Compound  Symmetry  Method  Result
trigonal HgBiNaCl6  P-31c  r2SCAN+rVV10  Bi NQCC (absolute value) 37.7 MHz; highest Bi NQR frequency 6.29 MHz; principal EFG component Vzz at the Cl site -10.5 ×10²¹ V/m²; chlorine electric field gradient (EFG) asymmetry parameter 0.24; Cl NQCC (absolute value) 20.7 MHz; highest Cl NQR frequency 10.5 MHz
orthorhombic ordered Zr0.5Ti0.5Ni  Amm2  r2SCAN  Ti NQCC (absolute value) 4.14 MHz; highest Ti NQR frequency 0.823 MHz
orthorhombic BiGaSr2Sb  Pmmn  r2SCAN+rVV10  Ga NQCC (absolute value) 34.7 MHz; highest Ga NQR frequency 19.2 MHz; principal EFG component Vzz at the Bi site 64.6 ×10²¹ V/m²; bismuth electric field gradient (EFG) asymmetry parameter 0.30; Bi NQCC (absolute value) 659 MHz; highest Bi NQR frequency 109 MHz
monoclinic NbCsOBr4  C2  r2SCAN+rVV10  Nb NQCC (absolute value) 91.5 MHz; highest Nb NQR frequency 15.1 MHz; principal EFG component Vzz at the O site -1.82 ×10²¹ V/m²; oxygen electric field gradient (EFG) asymmetry parameter 0.33; O NQCC (absolute value) 1.12 MHz; highest O NQR frequency 0.330 MHz
BaAu2In  R-3m  r2SCAN  In NQCC (absolute value) 255 MHz; highest In NQR frequency 42.5 MHz
orthorhombic AuCaSrSi3  Fmmm  r2SCAN  Ca NQCC (absolute value) 0.476 MHz; highest Ca NQR frequency 0.091 MHz
wadeite-type ZrRb2Si3O9  -  r2SCAN  Zr NQCC (absolute value) 8.63 MHz; highest Zr NQR frequency 2.59 MHz; principal EFG component Vzz at the Si site 3.32 ×10²¹ V/m²; silicon electric field gradient (EFG) asymmetry parameter 0.93
tetragonal Ag5MgEu  I-4m2  r2SCAN  Mg NQCC (absolute value) 1.74 MHz; highest Mg NQR frequency 0.523 MHz